{"formula": "BaPdInSn2", "sg": "I4mm", "case": "(100) facet, film 9.7 angstroms in thickness", "xc": "DFT (PBEsol)", "density of states within about 0.2 eV of the Fermi energy [states/eV per atom]": 0.610}